First-principles data

According to DFT (r2SCAN), CoHf4 (I4/m, #87) has a hafnium 5d density of states at the Fermi energy per eV per hafnium atom of 0.98 and a cobalt 3d density of states at the Fermi energy per eV per cobalt atom of 0.34.

According to DFT (r2SCAN), dirubidium trimolybdate (Rb2Mo3O10) (C2/c, #15) has an electron effective mass m* of 11.00 m_e.